ScCrFeCoO6 [No. 146] by PBEsol+U (remark: doubtful: it includes the strain energy of another functional's geometry) => excess enthalpy over a mechanical mixture of R3 Cr2FeCoO6 and R3 Sc2FeCoO6 -59.08 meV/atom